When the C_O–H_i pair in monoclinic HfO2 [No. 14] (on the O site with 3 Hf neighbours at a mean 2.08 Å, net spin 0 μB at charge +3 and 1 μB at charge +2, in a metastable form at charge +2) is calculated with HSE06 (remark: it has rearranged away from the named sites; one charge is never the lowest (negative U); such values missed their lab check), the reorganization energy in charge state +3, from the optimized geometry of charge state +2 is 1.21 eV, the Huang–Rhys factor in charge state +3, starting from the geometry of charge state +2 is 40, the effective phonon energy at charge +3, +3/+2 configuration coordinate is 25 meV and the effective phonon energy at charge +2, +3/+2 configuration coordinate is 26 meV.